Calculated properties

[r2SCAN+rVV10] a-SiBCN containing 8 at.% H (Si28B24N54C8H10 cell), reaction B-N + HF → B-F + H-N of one molecule with one B-N bond, at one 1.45 Å bond picked for a low transition state and for a low product, with the attacked B bonded to 3 N, and the leaving N to 1 H and 2 B at angles of 104° and 118° to the bond, before the molecule comes (remark: the glass is a bond-switching model): QTAIM charge of the attacked B center = 2.28 e, leaving N Bader charge = -2.00 e